Calculated properties

* Co₄Ni [Immm, no. 71]: vdW-DF-cx net magnetic moment μ 1.4 Bohr magnetons per atom